Relaxed structures from a DFT study of COOH adsorbed on Ir(111) precovered with 1.9 acac per nm²

They can include metastable forms and reference structures, such as a clean host or a free molecule. Learned potentials proposed many of the starting structures, and made any amorphous part.

A slab (C16H22Ir150O8), relaxed in rev-vdW-DF2 with the first 100 atoms held:
196
Lattice="13.643 0 0 -6.8215 11.8152 0 0 0 30" pbc="T T F"
Ir 1.364 0.788 6
Ir 4.093 0.788 6
Ir 6.821 0.788 6
Ir 9.55 0.788 6
Ir 12.279 0.788 6
Ir 0 3.151 6
Ir 2.729 3.151 6
Ir 5.457 3.151 6
Ir 8.186 3.151 6
Ir 10.914 3.151 6
Ir -1.364 5.514 6
Ir 1.364 5.514 6
Ir 4.093 5.514 6
Ir 6.822 5.514 6
Ir 9.55 5.514 6
Ir -2.729 7.877 6
Ir 0 7.877 6
Ir 2.729 7.877 6
Ir 5.457 7.877 6
Ir 8.186 7.877 6
Ir -4.093 10.24 6
Ir -1.364 10.24 6
Ir 1.364 10.24 6
Ir 4.093 10.24 6
Ir 6.822 10.24 6
Ir 0 0 8.228
Ir 2.729 0 8.228
Ir 5.457 0 8.228
Ir 8.186 0 8.228
Ir 10.914 0 8.228
Ir -1.364 2.363 8.228
Ir 1.364 2.363 8.228
Ir 4.093 2.363 8.228
Ir 6.822 2.363 8.228
Ir 9.55 2.363 8.228
Ir -2.729 4.726 8.228
Ir 0 4.726 8.228
Ir 2.729 4.726 8.228
Ir 5.457 4.726 8.228
Ir 8.186 4.726 8.228
Ir -4.093 7.089 8.228
Ir -1.364 7.089 8.228
Ir 1.364 7.089 8.228
Ir 4.093 7.089 8.228
Ir 6.821 7.089 8.228
Ir -5.457 9.452 8.228
Ir -2.729 9.452 8.228
Ir 0 9.452 8.228
Ir 2.729 9.452 8.228
Ir 5.457 9.452 8.228
Ir 0 1.575 10.456
Ir 2.729 1.575 10.456
Ir 5.457 1.575 10.456
Ir 8.186 1.575 10.456
Ir 10.914 1.575 10.456
Ir -1.364 3.938 10.456
Ir 1.364 3.938 10.456
Ir 4.093 3.938 10.456
Ir 6.822 3.938 10.456
Ir 9.55 3.938 10.456
Ir -2.729 6.301 10.456
Ir 0 6.301 10.456
Ir 2.729 6.301 10.456
Ir 5.457 6.301 10.456
Ir 8.186 6.301 10.456
Ir -4.093 8.665 10.456
Ir -1.364 8.665 10.456
Ir 1.364 8.665 10.456
Ir 4.093 8.665 10.456
Ir 6.821 8.665 10.456
Ir -5.457 11.027 10.456
Ir -2.729 11.027 10.456
Ir 0 11.027 10.456
Ir 2.729 11.027 10.456
Ir 5.457 11.027 10.456
Ir 1.364 0.788 12.684
Ir 4.093 0.788 12.684
Ir 6.821 0.788 12.684
Ir 9.55 0.788 12.684
Ir 12.279 0.788 12.684
Ir 0 3.151 12.684
Ir 2.729 3.151 12.684
Ir 5.457 3.151 12.684
Ir 8.186 3.151 12.684
Ir 10.914 3.151 12.684
Ir -1.364 5.514 12.684
Ir 1.364 5.514 12.684
Ir 4.093 5.514 12.684
Ir 6.822 5.514 12.684
Ir 9.55 5.514 12.684
Ir -2.729 7.877 12.684
Ir 0 7.877 12.684
Ir 2.729 7.877 12.684
Ir 5.457 7.877 12.684
Ir 8.186 7.877 12.684
Ir -4.093 10.24 12.684
Ir -1.364 10.24 12.684
Ir 1.364 10.24 12.684
Ir 4.093 10.24 12.684
Ir 6.822 10.24 12.684
Ir 5.463 0 14.896
Ir -1.359 2.365 14.89
Ir 1.378 2.364 14.891
Ir 4.104 2.353 14.912
Ir 6.818 2.361 14.904
Ir 9.539 2.36 14.891
Ir 0.01 4.729 14.88
Ir 2.749 4.732 14.919
Ir 8.166 4.731 14.939
Ir 10.909 4.731 14.889
Ir -1.362 7.097 14.879
Ir 1.38 7.102 14.915
Ir 4.093 7.098 14.914
Ir 9.531 7.095 14.916
Ir -2.741 9.45 14.892
Ir 2.729 9.449 14.916
Ir 5.463 9.441 14.932
Ir 8.177 9.44 14.907
Ir 0.01 9.458 14.94
Ir -6.802 11.805 14.923
Ir -4.103 11.809 14.9
Ir 1.353 11.811 14.909
Ir 4.101 11.812 14.875
Ir 5.451 4.719 14.985
Ir 6.807 7.081 14.955
Ir -2.712 11.024 17.033
Ir 5.491 1.541 17.144
Ir -0.023 1.606 17.072
Ir 2.714 1.577 17.136
Ir 10.933 1.585 17.072
Ir 4.067 3.899 17.135
Ir 6.866 3.947 17.116
Ir 9.61 3.946 17.053
Ir -1.357 3.954 17.076
Ir 1.32 3.963 17.054
Ir -2.698 6.311 17.071
Ir -0.01 6.29 17.069
Ir 5.438 6.285 17.13
Ir 8.23 6.308 17.125
Ir -1.393 8.642 17.061
Ir 1.336 8.639 17.125
Ir 4.076 8.719 17.146
Ir 0.017 11.016 17.12
Ir -5.454 11.068 17.117
Ir 2.767 11.082 17.057
Ir 5.447 11.062 17.071
Ir 8.22 1.591 17.167
Ir 2.738 6.3 17.2
Ir -4.077 8.717 17.201
Ir 6.824 8.668 17.161
C 3.025 2.09 19.018
O 7.34 3.563 19.039
C 7.54 2.201 19.114
O 4.929 6.203 19.085
C -4.788 9.338 19.145
O -5.02 10.71 19.09
C 6.124 1.544 19.188
O 3.582 3.209 19.238
O 8.068 6.331 19.208
C 3.642 6.698 19.15
C 3.769 8.255 19.192
C 7.448 8.644 19.204
O 1.453 8.834 19.213
O -0.2 11.022 19.216
C 6.16 0.223 19.804
H 2.377 0.45 19.755
H 5.491 2.233 19.766
C 7.557 7.31 19.81
H 4.668 8.515 19.772
C 2.589 8.897 19.757
H 6.788 9.295 19.802
H 9.477 2.385 20.038
H -2.843 9.529 20.045
O 2.742 1.33 20.072
C 8.526 1.866 20.221
H 2.851 4.989 20.213
C -3.792 9.012 20.247
H 8.721 0.785 20.271
C 2.86 6.08 20.299
H 1.825 6.449 20.319
H -3.586 7.934 20.304
H 3.394 10.444 20.969
C 2.68 9.609 21.072
C 5.694 0.043 21.215
H 8.122 2.212 21.192
C 7.142 7.082 21.229
H -4.184 9.362 21.222
H 4.634 0.337 21.279
H 3.354 6.344 21.254
H 6.04 7.101 21.263
H 1.7 9.995 21.373
H -1.002 10.819 21.541
H 7.485 6.1 21.574
H 3.082 8.935 21.845
H 6.246 0.725 21.881
H 7.515 7.885 21.883

A slab (C16H22Ir150O8), relaxed in rev-vdW-DF2 with the first 100 atoms held:
196
Lattice="13.643 0 0 -6.8215 11.8152 0 0 0 30" pbc="T T F"
Ir 1.364 0.788 6
Ir 4.093 0.788 6
Ir 6.821 0.788 6
Ir 9.55 0.788 6
Ir 12.279 0.788 6
Ir 0 3.151 6
Ir 2.729 3.151 6
Ir 5.457 3.151 6
Ir 8.186 3.151 6
Ir 10.914 3.151 6
Ir -1.364 5.514 6
Ir 1.364 5.514 6
Ir 4.093 5.514 6
Ir 6.822 5.514 6
Ir 9.55 5.514 6
Ir -2.729 7.877 6
Ir 0 7.877 6
Ir 2.729 7.877 6
Ir 5.457 7.877 6
Ir 8.186 7.877 6
Ir -4.093 10.24 6
Ir -1.364 10.24 6
Ir 1.364 10.24 6
Ir 4.093 10.24 6
Ir 6.822 10.24 6
Ir 0 0 8.228
Ir 2.729 0 8.228
Ir 5.457 0 8.228
Ir 8.186 0 8.228
Ir 10.914 0 8.228
Ir -1.364 2.363 8.228
Ir 1.364 2.363 8.228
Ir 4.093 2.363 8.228
Ir 6.822 2.363 8.228
Ir 9.55 2.363 8.228
Ir -2.729 4.726 8.228
Ir 0 4.726 8.228
Ir 2.729 4.726 8.228
Ir 5.457 4.726 8.228
Ir 8.186 4.726 8.228
Ir -4.093 7.089 8.228
Ir -1.364 7.089 8.228
Ir 1.364 7.089 8.228
Ir 4.093 7.089 8.228
Ir 6.821 7.089 8.228
Ir -5.457 9.452 8.228
Ir -2.729 9.452 8.228
Ir 0 9.452 8.228
Ir 2.729 9.452 8.228
Ir 5.457 9.452 8.228
Ir 0 1.575 10.456
Ir 2.729 1.575 10.456
Ir 5.457 1.575 10.456
Ir 8.186 1.575 10.456
Ir 10.914 1.575 10.456
Ir -1.364 3.938 10.456
Ir 1.364 3.938 10.456
Ir 4.093 3.938 10.456
Ir 6.822 3.938 10.456
Ir 9.55 3.938 10.456
Ir -2.729 6.301 10.456
Ir 0 6.301 10.456
Ir 2.729 6.301 10.456
Ir 5.457 6.301 10.456
Ir 8.186 6.301 10.456
Ir -4.093 8.665 10.456
Ir -1.364 8.665 10.456
Ir 1.364 8.665 10.456
Ir 4.093 8.665 10.456
Ir 6.821 8.665 10.456
Ir -5.457 11.027 10.456
Ir -2.729 11.027 10.456
Ir 0 11.027 10.456
Ir 2.729 11.027 10.456
Ir 5.457 11.027 10.456
Ir 1.364 0.788 12.684
Ir 4.093 0.788 12.684
Ir 6.821 0.788 12.684
Ir 9.55 0.788 12.684
Ir 12.279 0.788 12.684
Ir 0 3.151 12.684
Ir 2.729 3.151 12.684
Ir 5.457 3.151 12.684
Ir 8.186 3.151 12.684
Ir 10.914 3.151 12.684
Ir -1.364 5.514 12.684
Ir 1.364 5.514 12.684
Ir 4.093 5.514 12.684
Ir 6.822 5.514 12.684
Ir 9.55 5.514 12.684
Ir -2.729 7.877 12.684
Ir 0 7.877 12.684
Ir 2.729 7.877 12.684
Ir 5.457 7.877 12.684
Ir 8.186 7.877 12.684
Ir -4.093 10.24 12.684
Ir -1.364 10.24 12.684
Ir 1.364 10.24 12.684
Ir 4.093 10.24 12.684
Ir 6.822 10.24 12.684
Ir 2.728 -0.001 14.948
Ir 5.46 0.008 14.91
Ir 13.642 -0.001 14.886
Ir 1.386 2.35 14.904
Ir 4.094 2.354 14.902
Ir 6.822 2.373 14.942
Ir 9.541 2.364 14.907
Ir 12.272 2.357 14.869
Ir -0.005 4.728 14.873
Ir 2.732 4.743 14.908
Ir 5.478 4.718 14.903
Ir 8.194 4.724 14.908
Ir 10.901 4.73 14.905
Ir -1.383 7.09 14.906
Ir 1.367 7.096 14.894
Ir 4.081 7.096 14.918
Ir 6.829 7.09 14.888
Ir 9.551 7.083 14.916
Ir 2.73 9.449 14.916
Ir -5.458 9.468 14.913
Ir -2.728 9.466 14.899
Ir 0.005 9.471 14.925
Ir 5.445 9.452 14.907
Ir 4.08 11.802 14.919
Ir 1.366 11.799 14.971
Ir -0.014 1.633 17.037
Ir 4.083 3.952 17.043
Ir -0.021 6.275 17.036
Ir 2.699 1.581 17.129
Ir 5.444 1.593 17.139
Ir 8.203 1.591 17.076
Ir 10.93 1.601 17.065
Ir -1.345 3.926 17.056
Ir 1.341 3.946 17.052
Ir 6.786 3.957 17.135
Ir -2.73 6.324 17.137
Ir 2.733 6.275 17.135
Ir 5.442 6.327 17.054
Ir -1.378 8.644 17.053
Ir 1.343 8.628 17.119
Ir 6.82 8.624 17.06
Ir -4.108 8.663 17.085
Ir -5.45 11.012 17.134
Ir 0.006 10.996 17.134
Ir 9.575 3.926 17.163
Ir 8.162 6.298 17.185
Ir 4.085 8.675 17.201
Ir -2.703 11.01 17.177
Ir 5.514 11.045 17.156
Ir 2.784 11.061 17.162
C 6.223 11.219 19.018
O 6.918 4.538 19.079
C 8.02 5.372 19.138
O -0.574 10.816 19.071
C -1.84 11.371 19.138
C 5.167 1.092 19.2
O 2.878 1.814 19.225
C 9.279 4.454 19.207
O -2.61 6.091 19.247
O 2.361 6.28 19.234
C 1.854 8.623 19.186
C 3.293 9.177 19.158
O 3.172 10.573 19.164
O -6.157 11.174 19.191
H 6.096 1.319 19.746
C 4.049 1.876 19.709
C 1.701 7.265 19.688
H 1.189 9.332 19.702
H 9.011 3.552 19.778
C 10.455 5.1 19.78
H 4.485 11.21 19.759
H 6.931 6.963 20.099
H -2.7 9.645 20.098
O 5.455 11.411 20.064
H 5.229 9.002 20.165
C -2.665 10.735 20.244
C 7.859 6.395 20.252
H 8.7 7.101 20.276
H 4.207 7.556 20.264
C 4.196 8.654 20.271
H -3.693 11.121 20.256
H 5.058 3.533 20.549
H -0.263 7.285 20.483
C 0.751 6.997 20.813
C 4.274 2.814 20.852
H 11.405 3.58 20.905
H 3.352 3.352 21.102
C -2.633 4.597 21.075
H 0.761 5.935 21.084
H 7.792 5.872 21.225
H 3.81 9.005 21.248
H -2.185 10.943 21.22
H -1.824 5.242 21.436
H 4.658 2.27 21.729
H 0.997 7.625 21.684
H 10.217 4.51 21.832

A slab (C16H22Ir150O8), relaxed in rev-vdW-DF2 with the first 100 atoms held:
196
Lattice="13.643 0 0 -6.8215 11.8152 0 0 0 30" pbc="T T F"
Ir 1.364 0.788 6
Ir 4.093 0.788 6
Ir 6.821 0.788 6
Ir 9.55 0.788 6
Ir 12.279 0.788 6
Ir 0 3.151 6
Ir 2.729 3.151 6
Ir 5.457 3.151 6
Ir 8.186 3.151 6
Ir 10.914 3.151 6
Ir -1.364 5.514 6
Ir 1.364 5.514 6
Ir 4.093 5.514 6
Ir 6.822 5.514 6
Ir 9.55 5.514 6
Ir -2.729 7.877 6
Ir 0 7.877 6
Ir 2.729 7.877 6
Ir 5.457 7.877 6
Ir 8.186 7.877 6
Ir -4.093 10.24 6
Ir -1.364 10.24 6
Ir 1.364 10.24 6
Ir 4.093 10.24 6
Ir 6.822 10.24 6
Ir 0 0 8.228
Ir 2.729 0 8.228
Ir 5.457 0 8.228
Ir 8.186 0 8.228
Ir 10.914 0 8.228
Ir -1.364 2.363 8.228
Ir 1.364 2.363 8.228
Ir 4.093 2.363 8.228
Ir 6.822 2.363 8.228
Ir 9.55 2.363 8.228
Ir -2.729 4.726 8.228
Ir 0 4.726 8.228
Ir 2.729 4.726 8.228
Ir 5.457 4.726 8.228
Ir 8.186 4.726 8.228
Ir -4.093 7.089 8.228
Ir -1.364 7.089 8.228
Ir 1.364 7.089 8.228
Ir 4.093 7.089 8.228
Ir 6.821 7.089 8.228
Ir -5.457 9.452 8.228
Ir -2.729 9.452 8.228
Ir 0 9.452 8.228
Ir 2.729 9.452 8.228
Ir 5.457 9.452 8.228
Ir 0 1.575 10.456
Ir 2.729 1.575 10.456
Ir 5.457 1.575 10.456
Ir 8.186 1.575 10.456
Ir 10.914 1.575 10.456
Ir -1.364 3.938 10.456
Ir 1.364 3.938 10.456
Ir 4.093 3.938 10.456
Ir 6.822 3.938 10.456
Ir 9.55 3.938 10.456
Ir -2.729 6.301 10.456
Ir 0 6.301 10.456
Ir 2.729 6.301 10.456
Ir 5.457 6.301 10.456
Ir 8.186 6.301 10.456
Ir -4.093 8.665 10.456
Ir -1.364 8.665 10.456
Ir 1.364 8.665 10.456
Ir 4.093 8.665 10.456
Ir 6.821 8.665 10.456
Ir -5.457 11.027 10.456
Ir -2.729 11.027 10.456
Ir 0 11.027 10.456
Ir 2.729 11.027 10.456
Ir 5.457 11.027 10.456
Ir 1.364 0.788 12.684
Ir 4.093 0.788 12.684
Ir 6.821 0.788 12.684
Ir 9.55 0.788 12.684
Ir 12.279 0.788 12.684
Ir 0 3.151 12.684
Ir 2.729 3.151 12.684
Ir 5.457 3.151 12.684
Ir 8.186 3.151 12.684
Ir 10.914 3.151 12.684
Ir -1.364 5.514 12.684
Ir 1.364 5.514 12.684
Ir 4.093 5.514 12.684
Ir 6.822 5.514 12.684
Ir 9.55 5.514 12.684
Ir -2.729 7.877 12.684
Ir 0 7.877 12.684
Ir 2.729 7.877 12.684
Ir 5.457 7.877 12.684
Ir 8.186 7.877 12.684
Ir -4.093 10.24 12.684
Ir -1.364 10.24 12.684
Ir 1.364 10.24 12.684
Ir 4.093 10.24 12.684
Ir 6.822 10.24 12.684
Ir 10.932 0.011 14.907
Ir 1.371 2.366 14.893
Ir 4.09 2.364 14.884
Ir 6.823 2.373 14.87
Ir 9.563 2.368 14.903
Ir 12.274 2.366 14.913
Ir -0.007 4.722 14.889
Ir 2.739 4.735 14.923
Ir 8.193 4.739 14.938
Ir 10.91 4.721 14.914
Ir -1.384 7.081 14.911
Ir 1.376 7.098 14.913
Ir 4.095 7.098 14.913
Ir -2.744 9.445 14.894
Ir 0.014 9.441 14.911
Ir 2.737 9.444 14.898
Ir 5.467 9.44 14.928
Ir 8.18 9.438 14.908
Ir -6.802 11.806 14.928
Ir -4.109 11.807 14.906
Ir -1.37 11.81 14.867
Ir 1.376 11.813 14.882
Ir 5.441 4.737 14.958
Ir 6.815 7.079 14.954
Ir 9.55 7.085 14.953
Ir 5.504 1.549 17.041
Ir -2.676 11.038 17.044
Ir 2.727 11.05 17.044
Ir 0.003 1.612 17.073
Ir 2.736 1.582 17.149
Ir 8.162 1.555 17.056
Ir 10.939 1.555 17.133
Ir 4.088 3.895 17.14
Ir 6.825 3.891 17.066
Ir 9.533 3.891 17.143
Ir 1.331 3.956 17.061
Ir -2.68 6.345 17.129
Ir 0.031 6.305 17.054
Ir 5.446 6.264 17.132
Ir 8.2 6.285 17.125
Ir -1.37 8.695 17.063
Ir 1.332 8.665 17.128
Ir 4.076 8.714 17.138
Ir 0.005 11.043 17.061
Ir 5.464 11.033 17.069
Ir -5.448 11.078 17.13
Ir -1.356 3.97 17.197
Ir 2.747 6.307 17.2
Ir -4.084 8.733 17.183
Ir 6.825 8.667 17.163
C 3.178 2.051 19.027
C -2.117 4.553 19.135
O -2.314 5.919 19.076
O 4.935 6.218 19.089
C 3.644 6.713 19.148
C -4.774 9.336 19.141
O -5.009 10.707 19.097
O 10.682 1.562 19.243
O 3.764 3.161 19.227
C 10.115 3.893 19.19
O 8.043 6.317 19.217
C 3.772 8.265 19.195
C 7.459 8.641 19.201
O 1.462 8.9 19.228
H 9.441 4.569 19.739
C 2.613 8.956 19.748
H 2.536 0.419 19.774
C 10.1 2.554 19.768
C 7.562 7.314 19.819
H 4.679 8.522 19.762
H 6.804 9.297 19.798
O 2.93 1.288 20.081
H -0.198 4.725 20.104
H -2.84 9.555 20.054
H 2.846 4.992 20.184
H -3.521 7.921 20.231
C -3.769 8.993 20.227
H -0.949 3.117 20.286
C -1.15 4.197 20.254
C 2.855 6.083 20.284
H 1.822 6.458 20.303
H 3.451 10.592 20.792
H 8.307 2.514 20.893
C 2.758 9.758 21.003
C 9.382 2.324 21.061
H -1.578 4.519 21.222
H 3.343 6.334 21.247
C 7.162 7.11 21.246
H -4.171 9.283 21.217
H 6.064 7.007 21.267
H 1.789 10.161 21.323
H 9.517 1.294 21.412
H 7.6 6.185 21.642
H 9.72 3.04 21.825
H 3.21 9.153 21.804
H 7.439 7.973 21.867
